r²SCAN+rVV10 run on Ti-site co-substituted CaTiO₃ perovskite (1 Ga + 1 Ta, 8-f.u. cell), relaxed to zero stress, lowest-energy configuration sampled, SG P1 (remark: not checked against measurements) finished: mean bond length of Ga = 1.984 Å, shortest bond of Ga = 1.973 Å, effective coordination number of Ga = 6, largest displacement of Ga from its ideal site = 0.01 Å, largest displacement of O from its ideal site = 0.50 Å